Computed values

monoclinic AsSSc4Te2 [#10] by r2SCAN meta-GGA => electron occupation of the 3d subshell per scandium atom 1.9, occupied Sc 3d band center relative to the Fermi level -2.92 eV, electron occupation of the 4s subshell per arsenic atom 1.6, occupied As 4s band center relative to the Fermi level -11.70 eV, electron occupation of the 4p subshell per arsenic atom 4.1, occupied As 4p band center relative to the Fermi level -3.58 eV
tetragonal CrRh2Sn [#139] by r2SCAN meta-GGA => electron occupation of the 4d subshell per rhodium atom 8.4, occupied Rh 4d band center relative to the Fermi level -2.74 eV, electron occupation of the 3d subshell per chromium atom 4.9, occupied Cr 3d band center relative to the Fermi level -2.05 eV, electron occupation of the 5s subshell per tin atom 1.3, occupied Sn 5s band center relative to the Fermi level -8.50 eV
Co2TiIn [P4/mmm] by r2SCAN meta-GGA => electron occupation of the 3d subshell per cobalt atom 7.9, occupied Co 3d band center relative to the Fermi level -1.92 eV, electron occupation of the 3d subshell per titanium atom 2.9, occupied Ti 3d band center relative to the Fermi level -1.99 eV, electron occupation of the 5s subshell per indium atom 1.1, occupied In 5s band center relative to the Fermi level -6.43 eV
trigonal CdCl6RbRh [#149] by r²SCAN+rVV10 => electron occupation of the 3p subshell per chlorine atom 5.5, occupied Cl 3p band centre relative to the VBM -2.39 eV
tetragonal Ir4La2Si3V [#115] by r2SCAN meta-GGA => electron occupation of the 5d subshell per iridium atom 8.0, occupied Ir 5d band center relative to the Fermi level -3.37 eV, electron occupation of the 3p subshell per silicon atom 2.8, occupied Si 3p band center relative to the Fermi level -4.06 eV
orthorhombic Cu2GaLaO7Sr2 [#46] by r2SCAN meta-GGA => electron occupation of the 4s subshell per gallium atom 0.5, occupied Ga 4s band centre relative to the VBM -5.90 eV, electron occupation of the 4p subshell per gallium atom 0.8, occupied Ga 4p band centre relative to the VBM -3.54 eV, electron occupation of the 2p subshell per oxygen atom 5.1, occupied O 2p band centre relative to the VBM -2.75 eV
monoclinic CoCrTe2 [#14] by r²SCAN+rVV10 => electron occupation of the 3d subshell per cobalt atom 7.8, occupied Co 3d band center relative to the Fermi level -2.64 eV, electron occupation of the 3d subshell per chromium atom 5.0, occupied Cr 3d band center relative to the Fermi level -2.08 eV, electron occupation of the 5s subshell per tellurium atom 1.8, occupied Te 5s band center relative to the Fermi level -11.57 eV
hexagonal AuBa2CuSb2 [#187] by r²SCAN+rVV10 => electron occupation of the 5s subshell per antimony atom 1.7, occupied Sb 5s band center relative to the Fermi level -9.73 eV, electron occupation of the 5p subshell per antimony atom 4.5, occupied Sb 5p band center relative to the Fermi level -2.73 eV
tetragonal RuZn4 [#87] by r2SCAN meta-GGA => electron occupation of the 4d subshell per ruthenium atom 8.0, occupied Ru 4d band center relative to the Fermi level -2.03 eV, electron occupation of the 3d subshell per zinc atom 10, occupied Zn 3d band center relative to the Fermi level -7.50 eV
tetragonal AlAu4Si3Y2 [#115] by r2SCAN meta-GGA => electron occupation of the 4d subshell per yttrium atom 2.2, occupied Y 4d band center relative to the Fermi level -2.85 eV, electron occupation of the 5d subshell per gold atom 9.5, occupied Au 5d band center relative to the Fermi level -6.01 eV, electron occupation of the 3p subshell per aluminum atom 2.3, occupied Al 3p band center relative to the Fermi level -4.28 eV
tetragonal Au2La5Sb [#140] by r2SCAN meta-GGA => electron occupation of the 5d subshell per lanthanum atom 2.2, occupied La 5d band center relative to the Fermi level -1.74 eV, electron occupation of the 4f subshell per lanthanum atom 0.1, occupied La 4f band center relative to the Fermi level -1.57 eV, electron occupation of the 5d subshell per gold atom 9.5, occupied Au 5d band center relative to the Fermi level -5.00 eV
monoclinic Br3H2K3 [#12] by r²SCAN+rVV10 => electron occupation of the 3p subshell per potassium atom 6.0, occupied K 3p band centre relative to the VBM -11.57 eV, electron occupation of the 1s subshell per hydrogen atom 1.0, occupied H 1s band centre relative to the VBM -4.95 eV, electron occupation of the 4p subshell per bromine atom 5.8, occupied Br 4p band centre relative to the VBM -0.47 eV
orthorhombic Br2Rb5Sb2 [#64] by r²SCAN+rVV10 => electron occupation of the 4p subshell per bromine atom 5.8, occupied Br 4p band center relative to the Fermi level -4.05 eV
rhombohedral AsF12Rb6 [#148] by r2SCAN meta-GGA => electron occupation of the 2p subshell per fluorine atom 5.6, occupied F 2p band center relative to the Fermi level -1.96 eV
AuAsSe [Pca21] by r²SCAN+rVV10 => electron occupation of the 4p subshell per selenium atom 4.4, occupied Se 4p band centre relative to the VBM -3.60 eV
tetragonal GeRh6V [#123] by r2SCAN meta-GGA => electron occupation of the 4p subshell per germanium atom 2.7, occupied Ge 4p band center relative to the Fermi level -4.72 eV
tetragonal GdNi2Sn2 [#129] by r2SCAN meta-GGA => electron occupation of the 5d subshell per gadolinium atom 2.2, occupied Gd 5d band center relative to the Fermi level -2.45 eV, electron occupation of the 4f subshell per gadolinium atom 7.1, occupied Gd 4f band center relative to the Fermi level -5.71 eV, electron occupation of the 3d subshell per nickel atom 8.9, occupied Ni 3d band center relative to the Fermi level -1.85 eV
tetragonal Ga3GeNi4Y2 [#115] by r2SCAN meta-GGA => electron occupation of the 4p subshell per gallium atom 2.5, occupied Ga 4p band center relative to the Fermi level -2.91 eV, electron occupation of the 4s subshell per germanium atom 1.3, occupied Ge 4s band center relative to the Fermi level -9.13 eV, electron occupation of the 4p subshell per germanium atom 3.0, occupied Ge 4p band center relative to the Fermi level -3.62 eV
orthorhombic Bi3InSr3 [#62] by r²SCAN+rVV10 => electron occupation of the 5s subshell per indium atom 1.2, occupied In 5s band center relative to the Fermi level -5.97 eV, electron occupation of the 5p subshell per indium atom 2.0, electron occupation of the 6s subshell per bismuth atom 1.8, occupied Bi 6s band center relative to the Fermi level -10.57 eV, electron occupation of the 6p subshell per bismuth atom 4.4
tetragonal Mg4Y [#87] by r2SCAN meta-GGA => electron occupation of the 4d subshell per yttrium atom 3.0, occupied Y 4d band center relative to the Fermi level -1.34 eV
KCuSbI6 [C2] by r²SCAN+U+rVV10 => electron occupation of the 5p subshell per antimony atom 2.6, electron occupation of the 5p subshell per iodine atom 5.3, occupied I 5p band center relative to the Fermi level -2.06 eV
trigonal CaF6Pd [#163] by r2SCAN meta-GGA => electron occupation of the 4d subshell per palladium atom 7.5, occupied Pd 4d band centre relative to the VBM -3.31 eV, electron occupation of the 2p subshell per fluorine atom 5.6, occupied F 2p band centre relative to the VBM -2.55 eV
orthorhombic Au4Ge2Si2Y3 [#71] by r2SCAN meta-GGA => electron occupation of the 4d subshell per yttrium atom 2.2, occupied Y 4d band center relative to the Fermi level -3.04 eV, electron occupation of the 5d subshell per gold atom 9.6, occupied Au 5d band center relative to the Fermi level -5.65 eV, electron occupation of the 4s subshell per germanium atom 1.4, occupied Ge 4s band center relative to the Fermi level -9.28 eV
triclinic C18H20Cu2I2N2O4S2 [#2] by r²SCAN+rVV10 => electron occupation of the 2p subshell per nitrogen atom 2.9, occupied N 2p band centre relative to the VBM -6.21 eV, electron occupation of the 1s subshell per hydrogen atom 0.6, occupied H 1s band centre relative to the VBM -6.47 eV, electron occupation of the 3d subshell per copper atom 9.8, occupied Cu 3d band centre relative to the VBM -1.33 eV
Ba6H8S [R-3] by r2SCAN meta-GGA => electron occupation of the 5p subshell per barium atom 6.0, occupied Ba 5p band center relative to the Fermi level -14.21 eV, electron occupation of the 1s subshell per hydrogen atom 1.6, occupied H 1s band center relative to the Fermi level -3.60 eV, electron occupation of the 3p subshell per sulfur atom 5.5, occupied S 3p band center relative to the Fermi level -3.36 eV
rhombohedral N5O3Sc8 [#166] by r2SCAN meta-GGA => electron occupation of the 3d subshell per scandium atom 1.5, occupied Sc 3d band center relative to the Fermi level -4.26 eV, electron occupation of the 2p subshell per oxygen atom 5.0, occupied O 2p band center relative to the Fermi level -6.68 eV, electron occupation of the 2p subshell per nitrogen atom 4.3, occupied N 2p band center relative to the Fermi level -4.50 eV
Sb2S3 [R-3m] by r²SCAN+rVV10 => electron occupation of the 5s subshell per antimony atom 1.9, occupied Sb 5s band centre relative to the VBM -8.43 eV, electron occupation of the 5p subshell per antimony atom 2.3, electron occupation of the 3p subshell per sulfur atom 4.6, occupied S 3p band centre relative to the VBM -3.23 eV
orthorhombic In2Ni2Zn [#71] by r2SCAN meta-GGA => electron occupation of the 5p subshell per indium atom 2.4, occupied In 5p band center relative to the Fermi level -3.79 eV
Mn3Ti3Sb2O16 [P1] by r²SCAN+U => electron occupation of the 5p subshell per antimony atom 1.0, occupied Sb 5p band centre relative to the VBM -5.92 eV, electron occupation of the 2p subshell per oxygen atom 4.9, occupied O 2p band centre relative to the VBM -3.71 eV
monoclinic Pd4SbSc [#12] by r2SCAN meta-GGA => electron occupation of the 3d subshell per scandium atom 1.7, occupied Sc 3d band center relative to the Fermi level -2.73 eV, electron occupation of the 4d subshell per palladium atom 9.4, occupied Pd 4d band center relative to the Fermi level -3.00 eV, electron occupation of the 5s subshell per antimony atom 1.5, occupied Sb 5s band center relative to the Fermi level -10.37 eV
orthorhombic CrPdRb2S4 [#70] by r²SCAN+rVV10 => electron occupation of the 3p subshell per sulfur atom 4.6, occupied S 3p band centre relative to the VBM -3.25 eV
Sc2HBr3 [C2/m] by r²SCAN+rVV10 => electron occupation of the 3d subshell per scandium atom 1.8, occupied Sc 3d band center relative to the Fermi level -3.33 eV, electron occupation of the 1s subshell per hydrogen atom 1.3, occupied H 1s band center relative to the Fermi level -6.48 eV, electron occupation of the 4p subshell per bromine atom 5.4, occupied Br 4p band center relative to the Fermi level -5.27 eV